First-principles data

formula  functional  remark  result
film of stannite-type Cu2CdSnTe4 (101) on monoclinic vanadium pentoxide (001)  r2SCAN+rVV10 with HSE06 band edges  -  valence offset (film less substrate) 2.43 eV; conduction offset (film less substrate) 0.11 eV
zirconium nitride chloride/germanium selenide van der Waals heterostructure  HSE06 with r2SCAN's spin-orbit shift  unreliable, as it has next to no gap  calculated lower sheet's gap 1.819 eV; calculated upper sheet's gap 2.881 eV